First-principles data

According to GGA-PBEsol, CdHg4SeTe4 (space group Imm2, No. 44) (remark: without LO-TO splitting) has an ω_max(Γ) of 164 cm⁻¹. According to GGA-PBEsol, InOS2Y (space group P4/nmm, No. 129) has a heat of formation of -1.90 eV/atom. At the GFN1-xTB (tight binding) level, Ge7Sn (space group P-43m, No. 215) shows an average DOS within approximately ±0.2 eV of the Fermi level of 0.046 states/eV per atom, a Hill-averaged shear modulus GH of 29.94 GPa, a polycrystalline Young's modulus (Hill) of 78.55 GPa, a second-order elastic constant C11 of 100.9 GPa, a second-order elastic constant C12 of 53.79 GPa and a second-order elastic constant C44 of 35.18 GPa. At the GGA-PBEsol level, Al2Cu3Ti (space group P63/mmc, No. 194) shows an average volume per atom of 13.4 Å3/atom. At the r²SCAN level, AuHg3Sr2 (space group Imm2, No. 44) shows an average volume per atom of 28.0 Å3/atom. According to r²SCAN, HfO8Zr3 (space group P1, No. 1) ((001) plane strained biaxially by -0.75%) has a directionally averaged hole effective mass (harmonic mean) of 1.987 m_0, a strain-induced change in total energy of 1.896 meV atom⁻¹ and an average in-plane normal stress (+ tensile, − compressive) of -3.256 GPa. At the MGGAC level, ScLaSe3 (space group P21/m) shows a theoretical Eg of 1.40 eV. At the HSE level, In4IrPt3Sr2 (space group P-4m2, No. 115) shows an average DOS within approximately ±0.2 eV of the Fermi level of 0.327 states/eV per atom, a Hill-averaged shear modulus GH of 21.64 GPa, a polycrystalline Young's modulus (Hill) of 60.13 GPa, a second-order elastic constant C11 of 117.7 GPa, a second-order elastic constant C12 of 62.22 GPa and a second-order elastic constant C13 of 84.78 GPa. According to PET-MAD-S 1.6+D3(BJ) (machine-learned potential), HgS3TeZn3 (space group P3m1, No. 156) has a lowest zone-center optical phonon frequency (negative if imaginary) of 29.50 cm⁻¹. At the r2SCAN+rVV10 level, cubic perovskite BaNbO3 (space group Pm-3m) (+2% biaxial strain in the (110) plane) shows a theoretical Eg of 0.00 eV. According to HSEsol, CdSbO2F (space group P21/m) (-1% uniaxial strain along [010]) has a theoretical minimum direct band gap of 3.048 eV. At the r²SCAN level, In4GaAsSb4 (space group Imm2) shows an a-axis length of 4.525 Å, a b of 4.525 Å, a c-axis length of 31.83 Å, a ρ of 5.560 g/cm^3, an average nearest-neighbor distance of 2.742 Å and a distance from arsenic to the closest atom in its first coordination shell of 2.691 Å. At the N12 level, Al7PSb6 (space group I-4m2, No. 119) (+1.5% axial strain along [100] at fixed cross-section) shows a theoretical Eg of 0.79 eV. According to AM05, Rb3TaS4 (space group I-43m) has a heat of formation of -1.30 eV/atom. According to r²SCAN, Pt8Sn (space group I4/mmm) (+0.8% biaxial strain in the (110) plane) has a strain perpendicular to the (110) plane of -1.129 %. At the PET-OMAD-S (machine-learned potential) level, In3GaAs3Bi (space group P4/mmm) shows a bulk modulus K of 60 GPa.